Computed values

A15 V3As (Pm-3n, #223) | r2SCAN | lowest plasmon excitation energy: 21.37 eV
Mo5Ge3C (P6_3/mcm, #193) | r2SCAN | lowest plasmon excitation energy: 22.27 eV
Sc2Hf2N3 (C2/m) | r2SCAN | lowest plasmon excitation energy: 15.84 eV
YRhIr2B2 (Cmmm, #65) | r2SCAN | lowest plasmon excitation energy: 19.72 eV | hyperbolic bandwidth: 0.00 eV